{"compound": "scission of surface-bound CH3CH into surface-bound CH3 and CH on Mo(111)", "method": "r²SCAN+rVV10//rev-vdW-DF2", "remark": "the same calculation in rev-vdW-DF2 missed its lab check", "intrinsic activation energy of the surface step, from the adsorbed reactant [eV]": 0.77}
{"compound": "N2O adsorbed on the clean m-ZrO2(-111) surface", "system": "molecular adsorption, coverage 0.75 nm⁻²", "method": "RPBE-D3//r²SCAN+rVV10", "adsorption energy (negative if bound) [eV]": -0.30}
{"compound": "SiH2F2 adsorbed on W(110)", "method": "detailed balance with unit sticking on r²SCAN+rVV10//rev-vdW-DF2", "remark": "the same calculation in rev-vdW-DF2 missed its lab check on binding energies", "log10(k_d/s⁻¹) for desorption at 200 °C": -11.9, "log10(k_d/s⁻¹) for desorption at 300 °C": -6.9, "log10(k_d/s⁻¹) for desorption at 400 °C": -3.4}
{"compound": "an isolated pair of neutral Hf and Au atoms", "system": "lowest electronic state found, head-on collision, by centre-of-mass energy", "method": "scalar-relativistic r²SCAN", "remark": "not checked against measurements", "closest-approach distance at 300 eV [Å]": 0.998, "closest-approach distance at 1000 eV [Å]": 0.767, "closest-approach distance at 3000 eV [Å]": 0.582}
{"compound": "one P dopant at a first-layer Ru lattice site of the Ru(10-10) slab", "method": "r²SCAN+rVV10 on rescaled rev-vdW-DF2 geometries", "remark": "the same calculation in rev-vdW-DF2 missed its lab check on pure metals", "P-on-Ru defect formation energy E_f (chemical potentials: gas-phase PH3 − 3/2 H2 for P, elemental solid for Ru) [eV]": -2.34, "energy of segregation from the corresponding site 4.6 Å deep to this site (negative if favorable) [eV]": -2.80}
{"compound": "complexation equilibrium [Co(H2O)6]²⁺ + C2H6O7P2²⁻ ⇌ [Co(C2H6O7P2)(H2O)4] + 2 H2O in water", "system": "ligand, in any protonation state: 1-hydroxyethane-1,1-diphosphonate", "method": "r²SCAN-D4/SMD//B3LYP-D4 with no outer waters", "remark": "the same calculation in ωB97M-V/SMD missed its lab check; the method's mean absolute error on like measurements is 8.8 log units", "log stability constant (log₁₀ K) at 25 °C": 14.4}
{"compound": "gas-phase dissociation BF3(py) → BF2(py) + F", "system": "py: pyridine", "method": "ωB97M-V//ωB97X-D3(BJ)", "remark": "not checked against measurements", "dissociation energy at 0 K [eV]": 5.75}
{"compound": "an isolated pair of neutral Cl and Ti atoms", "system": "lowest electronic state found, relative to the separate atoms", "method": "scalar-relativistic Hartree-Fock", "remark": "not checked against measurements", "interatomic potential energy U(r) at r = 1.8 Å [eV]": 0.146, "interatomic potential energy U(r) at r = 2 Å [eV]": -2.435}
{"compound": "diffusion of the Al vacancy along the coincidence interface of RuAl(110) with Ta-terminated WC-type TaN(0001)", "system": "matched at 6:10 surface cells, rotated by 24.7°, TaN strained by 1.6% and -0.5%", "method": "DFT (r2SCAN)", "remark": "this method missed its lab check; an idealized interface", "migration energy along [001] [eV]": 3.02, "migration energy along [1-10] [eV]": 3.02}
{"compound": "Zr in place of Al at the 180° domain wall on (10-10) in wurtzite AlN", "system": "the zigzag inversion boundary IDB*, charge +1, one defect per 185 Å² of wall, wall moving held flat", "method": "r²SCAN+rVV10", "remark": "not checked against measurements", "energy barrier for moving the defect-free domain wall over the same wall area [eV]": 6.034}
{"compound": "InGaZnO4 in a low-density amorphous state at 4.75 g/cm³", "system": "O atom (bonded to 1 In and 3 Zn at 1.90 to 2.13 Å), defect-free quenched configuration #2", "method": "DFT (r2SCAN)", "remark": "such values missed their lab check; a learned potential made the glass", "¹⁷O C_Q [MHz]": 2.94, "asymmetry parameter of the nuclear quadrupole interaction": 0.36}
{"compound": "H:Si0.5Ge0.5(100)-(2×1) with both atoms of every dimer singly H-terminated", "system": "C atom (in C3H7O2; bonded to H, 2 O and C) of reacted EtCOOH (turned into C3H7O2 (with H from the slab, on Si)), surface coverage 0.82 nm⁻²", "method": "HSE06 ΔSCF on r²SCAN+rVV10 geometries", "remark": "one random arrangement of the alloy; other products may be lower", "C 1s BE (vs. E_vac of the adsorbate-free surface, one-point calibration to experiment) [eV]": 292.50}
{"compound": "splitting of surface-bound BCl into adsorbed boron and chlorine atoms on Rh(211)", "method": "rev-vdW-DF2", "remark": "this method missed its lab check", "intrinsic activation energy of the surface step, from the adsorbed reactant [eV]": 0.26}
{"compound": "conversion of [Co(H2O)6]²⁺ to the neutral complex [Co(HPO4)(H2O)5] in aqueous solution by uptake of HPO4²⁻ and loss of H2O", "system": "ligand, in any protonation state: phosphate", "method": "PBE0-D3(BJ)/SMD//B3LYP-D4 with no outer waters", "remark": "the same calculation in ωB97M-V/SMD missed its lab check; the method's mean absolute error on like measurements is 8.8 log units; a structure keeps a stray imaginary mode", "log stability constant (log₁₀ K) at 25 °C": 13.8}
{"compound": "amorphous SiO2 with 4.1 OH/nm²", "system": "band of the O-H stretch of hydrogen-bonded OH bonded to Si (the higher in wavenumber of 2 such; one mode per cell) at the reacting site after the step O-H* + O-Hf(C5H5)(NMe2)2* → (O)2Hf(C5H5)(NMe2)* + HNMe2 (earlier: HfCp(NMe2)3 binds at O-H and loses NMe2 as HNMe2), simulation cell of 1.5 nm²", "method": "rev-vdW-DF2", "remark": "one small patch, and a learned potential made the glass; the product may have lower forms", "avg. bond length (stretching bonds) [Å]": 0.996}
{"compound": "amorphous indium zinc oxide with an atomic In:Zn ratio of 5:1", "system": "In atom (bonded to 5 O; 2.68 Å from the defect) at interstitial H (charge -1; as H on metal; nearest metals In at 1.8 Å, In at 2.6 Å, In at 2.7 Å, In at 3.0 Å and In at 3.1 Å)", "method": "DFT (r2SCAN)", "remark": "not checked against measurements; a learned potential made the glass; usually not the lowest form at this charge; without the cell's charged background, about 0.2 eV higher per unit of positive charge; with the core hole its sign may differ", "In 1s binding energy shift in the initial-state approximation, relative to the In mean in the pristine film [eV]": 0.37, "In 1s binding energy shift in the initial-state approximation, relative to the same atom without the defect [eV]": -0.15}